{"formula": "CH4 adsorption complex on clean Au(111)", "case": "molecular adsorbate, areal density 0.86 nm⁻²", "xc": "r²SCAN+rVV10", "remark": "the real surface's reconstruction is left out", "shortest adsorbate-surface H(ads)···Au(surf) contact (non-bonded) [Å]": 3.17, "largest change in C-H bond length on adsorption [Å]": 0.003}